First-principles data

HfTe4 (P21/m, no. 11) by DFT (r2SCAN) -> bulk modulus 15 GPa
CuPt-ordered GaAlAs2 (R3m) by r2SCAN+rVV10 -> bulk modulus 76 GPa
KAgZrS3 (Cmcm) by r2SCAN+rVV10 -> bulk modulus 43 GPa
CoSbSe (P2/m, no. 10) by DFT (r2SCAN) -> bulk modulus 101 GPa